Computed values

gaseous Hf(SiH3)(NMe2)3, name: tris(dimethylamido)(silyl)hafnium by r²SCAN-D4//ωB97X-D3(BJ) (remark: not checked against measurements; the ion is at best metastable) -> anion vertical detachment energy 0.49 eV
gaseous NO3, name: the neutral radical of the nitrato ligand by B2GP-PLYP-D3(BJ)//ωB97X-D3(BJ) (remark: not checked against measurements; this method's vertical and adiabatic electronic energies are in an impossible order, so at least one is poor) -> anion vertical detachment energy 3.85 eV
gaseous CoH(cod), name: (1,5-cyclooctadiene)hydridocobalt by r²SCAN-D4//ωB97X-D3(BJ) (remark: not checked against measurements) -> anion vertical detachment energy 0.87 eV
gaseous Si(OMe)3(Me-amd), name: (N,N'-dimethylacetamidinato)trimethoxysilane by ωB97M-V//ωB97X-D3(BJ) (remark: not checked against measurements; the ion is at best metastable) -> anion vertical detachment energy 0.98 eV
gaseous CoCp(CO)(py), name: carbonyl(cyclopentadienyl)(pyridine)cobalt by ωB97M-V//ωB97X-D3(BJ) (remark: not checked against measurements; spin-contaminated) -> anion vertical detachment energy 0.80 eV